Calculated properties

Ag₃Bi [#194]
functional: r2SCAN
silver 4d occupation number per atom: 9.9
DOS-weighted average of E − EF over occupied Ag 4d states: -4.88 eV
bismuth 6s occupation number per atom: 1.9
DOS-weighted average of E − EF over occupied Bi 6s states: -11.11 eV
bismuth 6p occupation number per atom: 3.8
DOS-weighted average of E − EF over occupied Bi 6p states: -3.16 eV

Ni₇GaAs₂ [#139]
functional: r2SCAN
nickel 3d occupation number per atom: 8.9
DOS-weighted average of E − EF over occupied Ni 3d states: -2.04 eV
gallium 4s occupation number per atom: 1.3
DOS-weighted average of E − EF over occupied Ga 4s states: -7.75 eV
gallium 4p occupation number per atom: 2.6
DOS-weighted average of E − EF over occupied Ga 4p states: -4.16 eV

Ca₅Ga₂Sn₅ [#12]
functional: r2SCAN
gallium 4s occupation number per atom: 1.3
DOS-weighted average of E − EF over occupied Ga 4s states: -6.69 eV
gallium 4p occupation number per atom: 2.4
DOS-weighted average of E − EF over occupied Ga 4p states: -3.23 eV
tin 5s occupation number per atom: 1.6
DOS-weighted average of E − EF over occupied Sn 5s states: -7.15 eV

Zr₅Co₂Ga [#140]
functional: r2SCAN
gallium 4p occupation number per atom: 2.6
DOS-weighted average of E − EF over occupied Ga 4p states: -2.13 eV

Ag4Te3S8 [R-3m]
functional: r2SCAN
silver 4d occupation number per atom: 9.8
DOS-weighted average of E − EF over occupied Ag 4d states: -3.79 eV
tellurium 5s occupation number per atom: 2.0
DOS-weighted average of E − EF over occupied Te 5s states: -12.02 eV
tellurium 5p occupation number per atom: 3.0
sulfur 3p occupation number per atom: 4.7

SrCu₃ [#194]
functional: r2SCAN
copper 3d occupation number per atom: 9.8
DOS-weighted average of E − EF over occupied Cu 3d states: -2.97 eV

C₅H₇BrO₂Pd [#2]
functional: r²SCAN+rVV10
palladium 4d occupation number per atom: 8.9
occupied Pd 4d band center relative to the valence band maximum: -1.47 eV
hydrogen 1s occupation number per atom: 0.7
occupied H 1s band center relative to the valence band maximum: -5.61 eV
carbon 2p occupation number per atom: 2.7
occupied C 2p band center relative to the valence band maximum: -5.20 eV

W₈Mn [#139]
functional: r2SCAN
tungsten 5d occupation number per atom: 4.9
DOS-weighted average of E − EF over occupied W 5d states: -3.03 eV
manganese 3d occupation number per atom: 5.6
DOS-weighted average of E − EF over occupied Mn 3d states: -2.47 eV

AgAuZn₄ [#216]
functional: r2SCAN
silver 4d occupation number per atom: 9.9
DOS-weighted average of E − EF over occupied Ag 4d states: -5.09 eV
gold 5d occupation number per atom: 9.8
DOS-weighted average of E − EF over occupied Au 5d states: -4.85 eV
zinc 3d occupation number per atom: 10
DOS-weighted average of E − EF over occupied Zn 3d states: -8.14 eV

SrLa₅Sn₃ [#193]
functional: r2SCAN
tin 5p occupation number per atom: 3.1
DOS-weighted average of E − EF over occupied Sn 5p states: -1.89 eV

C6H2N3Cl3 [P21]
functional: r²SCAN+rVV10
carbon 2p occupation number per atom: 2.6
occupied C 2p band center relative to the valence band maximum: -5.46 eV
hydrogen 1s occupation number per atom: 0.7
occupied H 1s band center relative to the valence band maximum: -6.14 eV
nitrogen 2p occupation number per atom: 3.0
occupied N 2p band center relative to the valence band maximum: -5.67 eV

Rb₂YGaSi₄O₁₂ [#15]
functional: r2SCAN
gallium 4p occupation number per atom: 0.8
occupied Ga 4p band center relative to the valence band maximum: -3.98 eV
silicon 3p occupation number per atom: 0.9
occupied Si 3p band center relative to the valence band maximum: -4.29 eV
oxygen 2p occupation number per atom: 5.1
occupied O 2p band center relative to the valence band maximum: -2.47 eV

HfTi₄Bi₄ [#87]
functional: r2SCAN
bismuth 6p occupation number per atom: 3.6
DOS-weighted average of E − EF over occupied Bi 6p states: -2.66 eV

Hf4Fe2In5 [P2/m]
functional: r2SCAN
hafnium 5d occupation number per atom: 3.1
DOS-weighted average of E − EF over occupied Hf 5d states: -2.20 eV
iron 3d occupation number per atom: 6.9
DOS-weighted average of E − EF over occupied Fe 3d states: -1.96 eV
indium 5s occupation number per atom: 1.1
DOS-weighted average of E − EF over occupied In 5s states: -5.98 eV

Sc4GaSiN2 [P-6m2]
functional: r2SCAN
scandium 3d occupation number per atom: 1.7
DOS-weighted average of E − EF over occupied Sc 3d states: -2.62 eV
gallium 4s occupation number per atom: 1.3
DOS-weighted average of E − EF over occupied Ga 4s states: -5.66 eV
gallium 4p occupation number per atom: 2.3
DOS-weighted average of E − EF over occupied Ga 4p states: -1.90 eV

Rb₂Sr₂(CO₃)₃ [#199]
functional: r2SCAN
rubidium 4p occupation number per atom: 6.0
occupied Rb 4p band center relative to the valence band maximum: -9.50 eV
carbon 2p occupation number per atom: 1.4
occupied C 2p band center relative to the valence band maximum: -5.56 eV
oxygen 2p occupation number per atom: 4.9
occupied O 2p band center relative to the valence band maximum: -2.74 eV

SrMnIrGe₂ [#119]
functional: r2SCAN
germanium 4p occupation number per atom: 3.3
DOS-weighted average of E − EF over occupied Ge 4p states: -3.31 eV

C22H20Br2N4O6S2 [P-1]
functional: r²SCAN+rVV10
carbon 2p occupation number per atom: 2.8
occupied C 2p band center relative to the valence band maximum: -5.04 eV
hydrogen 1s occupation number per atom: 0.6
occupied H 1s band center relative to the valence band maximum: -6.42 eV
oxygen 2p occupation number per atom: 4.7
occupied O 2p band center relative to the valence band maximum: -3.38 eV

TiTaGaN [P-6m2]
functional: r2SCAN
gallium 4p occupation number per atom: 2.2
DOS-weighted average of E − EF over occupied Ga 4p states: -3.57 eV
nitrogen 2p occupation number per atom: 4.1
DOS-weighted average of E − EF over occupied N 2p states: -6.54 eV

Ca3La2Si4 [P21/c]
functional: r2SCAN
lanthanum 5d occupation number per atom: 2.1
occupied La 5d band center relative to the valence band maximum: -1.92 eV
lanthanum 4f occupation number per atom: 0.2
occupied La 4f band center relative to the valence band maximum: -1.15 eV
silicon 3p occupation number per atom: 3.5
occupied Si 3p band center relative to the valence band maximum: -1.74 eV

ScCo4Ge6 [I-42m]
functional: r2SCAN
scandium 3d occupation number per atom: 1.8
DOS-weighted average of E − EF over occupied Sc 3d states: -2.91 eV
cobalt 3d occupation number per atom: 8.0
DOS-weighted average of E − EF over occupied Co 3d states: -2.38 eV
germanium 4s occupation number per atom: 1.5
DOS-weighted average of E − EF over occupied Ge 4s states: -9.34 eV

Mn2NbTe3 [P21/m]
functional: r²SCAN+rVV10
tellurium 5p occupation number per atom: 4.5
occupied Te 5p band center relative to the valence band maximum: -3.30 eV

C₁₈H₁₄BrNO [#4]
functional: r²SCAN+rVV10
carbon 2p occupation number per atom: 2.8
occupied C 2p band center relative to the valence band maximum: -5.30 eV
hydrogen 1s occupation number per atom: 0.7
occupied H 1s band center relative to the valence band maximum: -6.21 eV
oxygen 2p occupation number per atom: 4.6
occupied O 2p band center relative to the valence band maximum: -5.13 eV

CsNiIrBr₆ [#149]
functional: r²SCAN+U+rVV10
bromine 4p occupation number per atom: 5.4
occupied Br 4p band center relative to the valence band maximum: -2.69 eV

Sc₃AuZn₈ [#160]
functional: r2SCAN
scandium 3d occupation number per atom: 2.2
DOS-weighted average of E − EF over occupied Sc 3d states: -1.74 eV
gold 5d occupation number per atom: 9.7
DOS-weighted average of E − EF over occupied Au 5d states: -5.05 eV
zinc 3d occupation number per atom: 10
DOS-weighted average of E − EF over occupied Zn 3d states: -7.74 eV

Sr₃ZnGa₃ [#12]
functional: r2SCAN
zinc 3d occupation number per atom: 10
DOS-weighted average of E − EF over occupied Zn 3d states: -7.21 eV
gallium 4s occupation number per atom: 1.5
DOS-weighted average of E − EF over occupied Ga 4s states: -5.93 eV
gallium 4p occupation number per atom: 3.0
DOS-weighted average of E − EF over occupied Ga 4p states: -1.54 eV

Rb₂SnBr₆ [#87]
functional: r²SCAN+rVV10
rubidium 4p occupation number per atom: 6.0
occupied Rb 4p band center relative to the valence band maximum: -9.28 eV
tin 5s occupation number per atom: 1.2
occupied Sn 5s band center relative to the valence band maximum: -7.39 eV
tin 5p occupation number per atom: 1.9
bromine 4p occupation number per atom: 5.4

ZnGa₅Al₆ [#12]
functional: r2SCAN
zinc 3d occupation number per atom: 9.9
DOS-weighted average of E − EF over occupied Zn 3d states: -7.96 eV
gallium 4s occupation number per atom: 1.2
DOS-weighted average of E − EF over occupied Ga 4s states: -5.68 eV
gallium 4p occupation number per atom: 2.1
DOS-weighted average of E − EF over occupied Ga 4p states: -4.54 eV

Eu₃Mn₂CmO₈ [#38]
functional: r²SCAN+U
per-atom curium 6d orbital population (occupied states): 1.2
occupied Cm 6d band center relative to the Fermi level: -4.42 eV
per-atom curium 5f orbital population (occupied states): 7.1
occupied Cm 5f band center relative to the Fermi level: -2.94 eV
oxygen 2p occupation number per atom: 4.9
DOS-weighted average of E − EF over occupied O 2p states: -4.17 eV

HfCuSiP [#129]
functional: r2SCAN
hafnium 5d occupation number per atom: 3.3
DOS-weighted average of E − EF over occupied Hf 5d states: -3.59 eV
copper 3d occupation number per atom: 9.7
DOS-weighted average of E − EF over occupied Cu 3d states: -4.10 eV
silicon 3p occupation number per atom: 2.8
DOS-weighted average of E − EF over occupied Si 3p states: -4.19 eV

Rb₂Sr₂UO₆ [#12]
functional: r2SCAN
rubidium 4p occupation number per atom: 6.0
occupied Rb 4p band center relative to the valence band maximum: -9.91 eV
uranium 6d occupation number per atom: 1.8
occupied U 6d band center relative to the valence band maximum: -2.46 eV
uranium 5f occupation number per atom: 2.4
occupied U 5f band center relative to the valence band maximum: -1.31 eV

La₃Pd₃Al [#63]
functional: r2SCAN
aluminum 3p occupation number per atom: 2.1
DOS-weighted average of E − EF over occupied Al 3p states: -2.16 eV